WC run on Pt2CuIn (P4/mmm), Sn substituting for In, 12.5% Sn finished: average DOS within approximately ±0.4 eV of the Fermi level = 0.279 states/eV per atom
PBEsol run on orthorhombic perovskite strontium zirconium oxide(001) slab (Pnma, #62), 8.6 Å thick finished: E_surf = 1.2 J/m2
SCAN run on WMoGe2Si2 (P4mm), Nb substituting for W, 1 in 4 finished: average DOS within approximately ±0.4 eV of the Fermi level = 0.207 states/eV per atom
HSE06 run on Cd2SSe(11-20) slab (P3m1, #156), 8.6 Å thick finished: theoretical E_g^dir = 2.615 eV
PBEsol run on Al4As3Sb (Pmm2, #25) finished: Debye temperature (elastic) = 349.8 K
PBE run on InAl2BP4 (P3m1, #156), neutral missing Al atom (VAl) (site 1 of 2), supercell of 32 atoms (remark: doubtful: the moment doesn't fit the electron count, so bands are partly filled on this k-mesh) finished: total spin magnetic moment of the cell = 0.544 μB, highest spin moment of any atom = 0.047 μB
HSE06@PBE run on BN, Sn substituting for B in a sheet, 1 in 16 (remark: doubtful) finished: electron affinity χ = 4.5 eV
PBEsol run on KRbWCl6 (F-43m, #216) finished: a-axis lattice constant = 9.763 angstrom
PBE run on Al6As2PSb3 (Cm, #8) (remark: doubtful: it includes the strain energy of another functional's geometry) finished: energy of mixing ΔE_mix (reference states: Al2AsSb and Al2PSb, both in space group R3m) = -0.458 meV atom⁻¹
PBE run on HfTaNbC3(010) slab (Imm2, #44), 9.0 Å thick (remark: doubtful: it includes the strain energy of another functional's geometry) finished: E_surf = 1.5 J/m2
LDA run on InGaS2 (R3m, #160), free-standing 2D crystal, 2-layer-thick film (remark: doubtful) finished: electron affinity χ = 5.2 eV
PBE run on Cu2SnBi (P-6m2), Cd substituting for Sn, 1 in 8 finished: average DOS within approximately ±0.4 eV of the Fermi level = 0.407 states/eV per atom
PBE run on cubic trimagnesium diphosphide, neutral missing P atom (VP) (site 2 of 2), supercell of 40 atoms finished: average outward movement of the atoms coordinating the defect site = -0.032 angstrom, largest atomic shift in the host crystal = 0.170 angstrom
rigid-ion Morse (force field) run on ScAlO3 perovskite (Pnma), (001) surface, 9.9 Å film finished: E_surf = 2.3 J/m2
r2SCAN+D3(BJ) run on NbMoS2Se2 (P3m1, #156), Mo-site Sb (SbMo), site fraction 1/4 finished: ΔE_sub = 4.3 eV
r²SCAN run on TaW3Se4Te4 (P3m1, #156), Te-site Sb (SbTe) (site 2 of 4), site fraction 1/12 (remark: doubtful: it includes the strain energy of another functional's geometry) finished: ΔE_sub = 1.3 eV